First-principles data

transition state for cleaving the Al-N bond of the Al(OH)₂(H₂O)-NH₂ cluster model of AlN with water in aqueous solution, 3 further explicit waters, in pure water, hydrolysis; at this point: Al-N breaks by B3LYP-D4/C-PCM → Al–N distance to the leaving group 3.055 Å, imaginary frequency magnitude 140 1/cm
transition state of the gas-phase ligand exchange Al(N(CH3)2)3 + Si2H6 → AlH(N(CH3)2)2 + CH3N(CH3)SiH2SiH3, on the singlet potential energy surface by ωB97X-D3(BJ) → d(Al–N) of the breaking bond 1.85 Å, Mayer bond order of the breaking Al–N bond 0.80, d(Si–H) of the breaking bond 1.56 Å, Mayer bond order of the breaking Si–H bond 0.62, incipient Al–H bond distance 1.86 Å, Mayer bond order of the forming Al-H bond 0.35
intermediate minimum along the reaction coordinate for Al–N scission by H₃PO₄ in the water-solvated AlN model cluster Al(OH)F(H₂O)-NHAl(OH)₂(H₂O), 3 further explicit waters, etchant at 1 mol/L, a path on which the metal first binds the new group; at this point: with the bond whole and a new group other than water on the metal by B3LYP-D4/C-PCM → Al–N distance to the leaving group 2.001 Å